Relaxed structures from a DFT study of a free-standing (110) film of 8 cation layers cut from polar orthorhombic (Pca21) Hf0.5Zr0.5O2; polar axis c, Hf and Zr in alternate planes, with 1 × (3 O replaced by 2 N) on each face per 37 Å² cell

They can include metastable forms, forms that only their symmetry keeps from distorting, and reference structures, such as a clean host or a free molecule. Many lattices were held, and may come from another functional. Learned potentials proposed many of the starting structures, and made any amorphous part.

A film (8 Hf, 4 N, 26 O and 8 Zr atoms), relaxed in r2SCAN+rVV10:
46
Lattice="5.0607 0 0 0 7.2744 0 0 0 27.1" pbc="T T F"
O 4.922 5.245 7.021
O 2.314 5.401 7.217
N 0.281 1.646 7.314
Zr 1.074 3.59 7.435
Hf 0.988 6.957 7.558
O 2.865 3.16 8.249
Hf 3.655 5.267 8.714
O 2.502 0.045 8.945
Zr 3.989 1.586 9.017
O 0.228 3.836 9.236
N 4.99 6.843 9.219
O 2.9 4.776 10.568
O 0.072 1.758 10.704
O 2.579 1.944 10.835
Zr 1.289 0.024 10.861
Hf 1.27 3.562 11.078
O 0.538 5.482 11.548
O 3.108 7.032 11.969
Hf 3.8 1.692 12.513
Zr 3.794 5.241 12.585
O 0.543 0.586 12.833
O 5.053 3.356 12.753
O 2.523 3.555 12.857
O 3.074 1.183 14.313
O 5.036 5.522 14.295
O 2.508 5.709 14.423
Hf 1.274 0.104 14.642
Zr 1.247 3.84 14.566
O 0.563 2.031 15.167
O 3.046 3.567 15.623
Hf 3.767 5.507 16.091
Zr 3.854 1.781 16.299
O 0.023 7.12 16.303
O 2.57 0.087 16.503
O 0.359 4.306 16.557
O 2.423 2.281 17.923
O 2.73 5.163 17.894
Zr 1.305 0.23 18.14
N 4.998 1.828 18.212
Hf 0.986 3.788 18.461
O 0.255 5.872 18.844
Hf 3.498 2.12 19.59
Zr 3.498 5.479 19.696
N 2.734 0.174 19.81
O 4.743 3.727 20.04
O 2.294 3.805 20.079

A film (8 Hf, 4 N, 26 O and 8 Zr atoms), relaxed in r2SCAN+rVV10:
46
Lattice="5.0607 0 0 0 7.2744 0 0 0 27.1" pbc="T T F"
O 4.905 5.252 6.997
O 2.298 5.406 7.193
N 0.266 1.652 7.292
Zr 1.058 3.597 7.413
Hf 0.972 6.962 7.535
O 2.848 3.167 8.23
Hf 3.64 5.274 8.691
O 2.487 0.049 8.922
Zr 3.973 1.592 8.994
O 0.212 3.845 9.212
N 4.974 6.85 9.196
O 2.888 4.783 10.547
O 0.056 1.765 10.68
Zr 1.273 0.029 10.838
O 2.563 1.948 10.807
Hf 1.254 3.568 11.053
O 0.526 5.488 11.525
O 3.094 7.04 11.944
Hf 3.786 1.699 12.483
Zr 3.777 5.244 12.559
O 5.039 3.36 12.728
O 0.525 0.591 12.808
O 2.51 3.553 12.825
O 3.054 1.207 14.292
O 5.039 5.52 14.274
O 2.509 5.713 14.371
Zr 1.246 3.828 14.54
Hf 1.255 0.099 14.616
O 0.562 2.033 15.153
O 3.057 3.585 15.571
Hf 3.784 5.506 16.046
Zr 3.802 1.77 16.262
O 0.032 7.125 16.292
O 2.586 0.034 16.421
O 0.356 4.29 16.551
N 2.441 2.226 17.903
O 2.742 5.227 17.886
Zr 1.44 0.211 18.105
O 5.014 1.754 18.177
Hf 1.106 3.801 18.408
O 0.315 5.908 18.865
Hf 3.498 2.115 19.565
Zr 3.586 5.478 19.686
N 2.797 0.149 19.806
O 4.826 3.669 19.908
O 2.371 3.826 20.103
